DFT results

formula & space group & system & method & theoretical band gap [eV] \\
\hline
NbK$_3$O$_8$ & I$\bar{4}$2m, No. 121 & -2% biaxial strain in the (110) plane & PBEsol & 2.80 \\
Au$_2$CsBr$_3$ & Cmcm, No. 63 & - & HSE06@PBE & 2.32 \\